First-principles data

* AlInSc₂N₄ in Cmmm, orthorhombic, (100) plane strained biaxially by -3%: PBEsol on HSE06 bands with spin–orbit coupling (remark: doubtful) average in-plane electron mobility at 300 K (strain plane) 257.5 cm² V⁻¹ s⁻¹